{"formula": "Ni2PtGe4(10-11)", "sg": "R-3m", "case": "9.8 Å thick film", "xc": "DFT-r2SCAN", "density of states within about 0.2 eV of the Fermi level [states/eV per atom]": 0.425}
{"formula": "Ni6BSi2", "sg": "P31m", "case": "neutral silicon vacancy, 27-atom supercell, elemental reference states", "xc": "AM05", "remark": "doubtful: it includes the strain energy of another functional's geometry", "defect formation energy [eV]": 3.38}
{"formula": "WSrO4", "sg": "C2/c", "case": "silver atom occupying a strontium lattice site, sublattice concentration 1/4", "xc": "DFT-HSE06", "remark": "doubtful: it includes the strain energy of another functional's geometry", "substitution energy [eV]": 8.99}
{"formula": "Au2RhSc(100)", "sg": "I4/mmm", "case": "9.7 Å thick film", "xc": "DFT (LDA)", "work function [eV]": 4.72}
{"formula": "Sr4CaAl9", "sg": "R-3m", "xc": "DFT-r2SCAN", "lattice constant a [Å]": 5.819, "lattice constant c [Å]": 35.58}
{"formula": "CuAu3(11-20)", "sg": "R-3m", "case": "4.3 Å thick film", "xc": "DFT-r2SCAN", "surface energy [J/m2]": 1.21}
{"formula": "ordered Cd0.6Zn0.4S(100)", "sg": "C2", "case": "13.4 Å thick film", "xc": "r²SCAN+D4", "remark": "doubtful: it includes the strain energy of another functional's geometry", "surface energy [J/m2]": 1.00}
{"formula": "AuBa2O2Br(11-20)", "sg": "R-3m", "case": "6.4 Å thick film", "xc": "DFT-r2SCAN", "ionization energy [eV]": 3.60}
{"formula": "SrCu3O4", "sg": "Pm-3n", "case": "neutral F interstitial, 32-atom cell, from the pure elements", "xc": "SevenNet-0 (machine-learned potential)", "defect formation energy [eV]": -0.70}
{"formula": "AlCuIrHf(110)", "sg": "F-43m", "case": "6.6 Å thick film", "xc": "DFT-HSE06", "remark": "doubtful: it includes the strain energy of another functional's geometry", "surface energy [J/m2]": 1.79}
{"formula": "Au2Ga2Sb", "sg": "P63/mmc", "case": "(0001) surface, 12.8 Å film", "xc": "DFT-r2SCAN", "calculated band gap [eV]": 0.00}
{"formula": "AlPtW", "sg": "I-4m2", "case": "germanium atom occupying an aluminum lattice site (next to 6 Pt and 6 W), sublattice concentration 1/8", "xc": "DFT-PBEsol", "substitution energy [eV]": 0.85}
{"formula": "MgPb4Se5", "sg": "C2/m", "case": "(010) surface, 8.4 Å film", "xc": "optPBE-vdW", "ionization energy [eV]": 4.97}
{"formula": "Ga2Mg2Ca2Sr(11-20)", "sg": "R-3m", "case": "9.7 Å thick film", "xc": "DFT-r2SCAN", "density of states within about 0.2 eV of the Fermi level [states/eV per atom]": 0.502}
{"formula": "Cd2MgSe3(10-10)", "sg": "P-3m1", "case": "6.8 Å thick film", "xc": "TASK", "calculated band gap [eV]": 1.80}
{"formula": "Sb3Te2", "sg": "R-3m", "case": "neutral Sb-on-Te antisite, 65-atom cell, Te-rich", "xc": "DFT-r2SCAN", "defect formation energy [eV]": 0.74}